DFT results

* reduced-density amorphous InGaZnO4 (ρ = 4.75 g cm⁻³), O atom (neighbours Ga at 1.82 Å (which has 4 O), In at 2.14 Å (4 O), In at 2.15 Å (5 O); 2.72 Å from the defect) at an O vacancy (charge +1; the missing O was bonded to 1 In, 1 Ga and 1 Zn; nearest metals In at 1.7 Å, Zn at 1.9 Å, Ga at 2.7 Å, Zn at 2.9 Å and Zn at 3.6 Å): HSE06 on r2SCAN geometries (remark: a learned potential made the glass; this form is never the stable one in HSE06) s-like net spin within the atom's PAW radius 0.012 electrons, p-projected spin density integrated over the atomic PAW sphere 0.055 electrons